r2SCAN+rVV10 predicts that wz-ZnO with a cation-site Be concentration of 25% ((0001) layer, +2% biaxial strain, one quasi-random Zn36Be12O48 structure, lowest polarization-inversion path found with no constraint on the path, 48 formula units) (remark: not checked against measurements) has a polarization switching barrier of 47.6 meV per formula unit.
GGA-PBEsol predicts that polar o-HfO2 with 6.25% of the cations replaced by In and 1.56% of the O sites left vacant as compensation ((111) epitaxial film, biaxial strain of +2%, alloy modelled by one Hf30In2O63 SQS, spatially uniform switching by oxygen transit through the metal planes, via Pbcm) (remark: not checked against measurements) has a polarization switching barrier of 195.6 meV per formula unit, an energy of the polarization-reversed state with respect to the starting state, for a fixed dopant arrangement of 13.0 meV per formula unit and a ½ΔP on switching, c-axis component of 71.0 μC/cm².
DFT-LDA gives polar orthorhombic (Pca21) Hf0.5Zr0.5O2 with Ba on 3.12% of the cation sites and compensating vacancies on 1.56% of the O sites ((111) film at -3% biaxial strain, one quasi-random Zr16Hf15BaO63 cell, lowest unconstrained path found for polarization reversal in 32 formula units) (remark: not checked against measurements) a polarization switching barrier of 22.2 meV per formula unit.
r2SCAN+rVV10 predicts that Si,Ti-codoped polar orthorhombic HfO2 (Pca2₁) with 6.25% Si and 6.25% Ti on the cation sites (stress-free, one Hf28Si2Ti2O64 SQS, homogeneous ferroelectric reversal along the tetragonal-mediated path) (remark: not checked against measurements; the polar phase is strongly distorted; the tetragonal structure is distorted) has a polarization switching barrier of 25.8 meV per formula unit, an energy of the polarization-reversed state with respect to the starting state, for a fixed dopant arrangement of 18.5 meV per formula unit and a ½ΔP on switching, c-axis component of 33.7 μC/cm².
HSE06 on r2SCAN+rVV10 geometries gives Mg/Hf co-substituted wurtzite AlN with cation-site fractions of 16.7% Mg and 16.7% Hf (-3% biaxially strained (0001) film, disorder represented by a single Al32Mg8Hf8N48 SQS, concerted polarization flip through the flat-layered hexagonal structure) (remark: not checked against measurements) a polarization switching barrier of 482.6 meV per formula unit.
r²SCAN predicts that Mg/Si co-substituted wurtzite GaN with cation-site fractions of 8.33% Mg and 8.33% Si ((0001) layer, +2% biaxial strain, one quasi-random Ga40Mg4Si4N48 structure, lowest polarization-inversion path found with no constraint on the path, 48 formula units) (remark: not checked against measurements) has a polarization switching barrier of 92.8 meV per formula unit.
r2SCAN+rVV10 gives polar o-Hf0.5Zr0.5O2 with 6.25% of the cations replaced by Er and 1.56% of the O sites left vacant as compensation ((111) layer, 0% biaxial strain, one quasi-random Hf15Zr15Er2O63 structure, lowest polarization-inversion path found with no constraint on the path, 32 formula units) (remark: not checked against measurements) a polarization switching barrier of 42.5 meV per formula unit.
r²SCAN predicts that Mg/Mo co-substituted wurtzite GaN with cation-site fractions of 12.5% Mg and 4.17% Mo (σ = 0, Ga40Mg6Mo2N48 SQS (one configuration), lowest path found for P reversal of 48 f.u., no constraint on the path) (remark: not checked against measurements) has a polarization switching barrier of 96.1 meV per formula unit.
r2SCAN+rVV10 gives nitrogen-doped polar orthorhombic Hf0.5Zr0.5O2 (space group Pca2_1), N on 3.12% of anion sites, compensating V_O on 1.56% of O sites ((111) layer, -2% biaxial strain, one quasi-random Hf16Zr16O61N2 structure, lowest polarization-inversion path found with no constraint on the path, 32 formula units) (remark: not checked against measurements) a polarization switching barrier of 34.1 meV per formula unit.
DFT-LDA predicts that polar o-HfO2 with 6.25% of the cations replaced by Y and 1.56% of the O sites left vacant as compensation ((001) epitaxial film, biaxial strain of +2%, alloy modelled by one Hf30Y2O63 SQS, spatially uniform switching by oxygen transit through the metal planes, via Pbcm) (remark: not checked against measurements) has a polarization switching barrier of 157.7 meV per formula unit, an energy of the polarization-reversed state with respect to the starting state, for a fixed dopant arrangement of 3.4 meV per formula unit and a ½ΔP on switching, c-axis component of 67.7 μC/cm².
GGA-PBEsol gives Sr/Hf co-substituted wurtzite AlN with cation-site fractions of 8.33% Sr and 8.33% Hf (σ = 0, Al40Sr4Hf4N48 SQS (one configuration), lowest path found for P reversal of 48 f.u., no constraint on the path) (remark: not checked against measurements) a polarization switching barrier of 75.5 meV per formula unit.
GGA-PBEsol gives wz-AlN with a cation-site Y concentration of 33.3% (+1% biaxially strained (0001) film, disorder represented by a single Al32Y16N48 SQS, concerted polarization flip through the flat-layered hexagonal structure) (remark: not checked against measurements) a polarization switching barrier of 243.7 meV per formula unit and an energy of the polarization-reversed state with respect to the starting state, for a fixed dopant arrangement of 1.0 meV per formula unit.
r²SCAN predicts that polar orthorhombic (Pca21) ZrO2 with Ta on 6.25% of the cation sites and N on 3.12% of the anion sites (zero stress, one Zr30Ta2O62N2 SQS supercell, coherent switching, oxygen moving across the cation planes, Pbcm pathway) (remark: not checked against measurements) has a polarization switching barrier of 140.9 meV per formula unit, an energy of the polarization-reversed state with respect to the starting state, for a fixed dopant arrangement of 7.0 meV per formula unit and a ½ΔP on switching, c-axis component of 68.0 μC/cm².
GGA-PBEsol predicts that wurtzite GaN with Mg on 4.17% of the cation sites and Ge on 4.17% of the cation sites (stress-free, one quasi-random Ga44Mg2Ge2N48 cell, uniform polarization reversal through the layered hexagonal structure) (remark: not checked against measurements) has a polarization switching barrier of 446.3 meV per formula unit, an energy of the polarization-reversed state with respect to the starting state, for a fixed dopant arrangement of 0.5 meV per formula unit and a ½ΔP on switching, c-axis component of 133.3 μC/cm².
r2SCAN+rVV10 predicts that polar o-ZrO2 with 3.12% of the cations replaced by Zn and 1.56% of the O sites left vacant as compensation ((111) layer, -2% biaxial strain, one quasi-random Zr31ZnO63 structure, lowest polarization-inversion path found with no constraint on the path, 32 formula units) (remark: not checked against measurements) has a polarization switching barrier of 19.9 meV per formula unit.
r2SCAN+rVV10 predicts that wz-ZnO with a cation-site Cd concentration of 25% ((0001) layer, -1% biaxial strain, one quasi-random Zn36Cd12O48 structure, lowest polarization-inversion path found with no constraint on the path, 48 formula units) (remark: not checked against measurements) has a polarization switching barrier of 65.7 meV per formula unit.
GGA-PBEsol gives polar orthorhombic (Pca21) ZrO2 with La on 9.38% of the cation sites and V on 9.38% of the cation sites (stress-free, one quasi-random Zr26La3V3O64 cell, uniform polarization reversal with the polar and spacer layers swapping roles) (remark: not checked against measurements; the polar phase is strongly distorted) a polarization switching barrier of 30.4 meV per formula unit, an energy of the polarization-reversed state with respect to the starting state, for a fixed dopant arrangement of 14.2 meV per formula unit and a ½ΔP on switching, c-axis component of 43.8 μC/cm².
r2SCAN+rVV10 gives orthorhombic Pca2₁ Hf0.5Zr0.5O2 ((101) film with εxx = εyy = -3% in the film plane, one Hf16Zr16O64 SQS supercell, homogeneous reversal, former spacer layers carrying the polarization afterwards and former polar layers acting as spacers) (remark: not checked against measurements; probably an upper bound) a polarization switching barrier of 32.7 meV per formula unit.
HSE06 on r2SCAN+rVV10 geometries gives polar o-ZrO2 with 6.25% of the cations replaced by La and 1.56% of the O sites left vacant as compensation (film orientation (111), biaxial strain +2%, one Zr30La2O63 SQS, switching path: uniform, via tetragonal) (remark: not checked against measurements; the tetragonal structure is distorted) a polarization switching barrier of 29.9 meV per formula unit.
GGA-PBEsol predicts that wurtzite ZnO with cerium substituted on 4.17% of cation sites and a compensating cation-vacancy concentration of 4.17% of cation sites (σ = 0, Zn44Ce2O48 SQS (one configuration), lowest path found for P reversal of 48 f.u., no constraint on the path) (remark: not checked against measurements) has a polarization switching barrier of 53.1 meV per formula unit.
GGA-PBEsol predicts that polar orthorhombic (Pca21) Hf0.5Zr0.5O2 with Mg on 3.12% of the cation sites and compensating vacancies on 1.56% of the O sites ((001) film at +1% biaxial strain, one quasi-random Zr16Hf15MgO63 cell, uniform polarization reversal with oxygen crossing the cation planes, through Pbcm) (remark: not checked against measurements) has a polarization switching barrier of 149.2 meV per formula unit, an energy of the polarization-reversed state with respect to the starting state, for a fixed dopant arrangement of 0.5 meV per formula unit and a ½ΔP on switching, c-axis component of 67.0 μC/cm².
r²SCAN gives polar orthorhombic (Pca21) ZrO2 with Sc on 12.5% of the cation sites and compensating vacancies on 3.12% of the O sites ((001) film at 0% biaxial strain, one quasi-random Zr28Sc4O62 cell, uniform polarization reversal with oxygen crossing the cation planes, through Pbcm) (remark: not checked against measurements) a polarization switching barrier of 174.8 meV per formula unit, an energy of the polarization-reversed state with respect to the starting state, for a fixed dopant arrangement of 12.4 meV per formula unit and a ½ΔP on switching, c-axis component of 74.5 μC/cm².
r2SCAN+rVV10 gives polar o-Hf0.5Zr0.5O2 with 12.5% of the cations replaced by Tm and 3.12% of the O sites left vacant as compensation (zero stress, one Hf14Zr14Tm4O62 SQS supercell, coherent switching, oxygen moving across the cation planes, Pbcm pathway) (remark: not checked against measurements) a polarization switching barrier of 169.1 meV per formula unit, an energy of the polarization-reversed state with respect to the starting state, for a fixed dopant arrangement of 19.9 meV per formula unit and a ½ΔP on switching, c-axis component of 70.5 μC/cm².
r²SCAN gives polar orthorhombic (Pca21) HfO2 with Ba on 6.25% of the cation sites and Mo on 6.25% of the cation sites (stress-free, one quasi-random Hf28Ba2Mo2O64 cell, uniform polarization reversal with the polar and spacer layers swapping roles) (remark: not checked against measurements) a polarization switching barrier of 15.3 meV per formula unit, an energy of the polarization-reversed state with respect to the starting state, for a fixed dopant arrangement of -7.9 meV per formula unit and a ½ΔP on switching, c-axis component of 44.2 μC/cm².